DFT results

1. AlGaTe$_5$ (space group #36): DFT-HSE06 (remark: doubtful: it includes the strain energy of another functional's geometry) energy of mixing from Ga2Te5 and Al2Te5 in the Cmc21 structure 0.320 meV/atom
2. AlGa$_3$Te$_{10}$ (space group #8): DFT-HSE06 (remark: doubtful: it includes the strain energy of another functional's geometry) energy of mixing from Ga2Te5 and Al2Te5 in the Cmc21 structure 0.412 meV/atom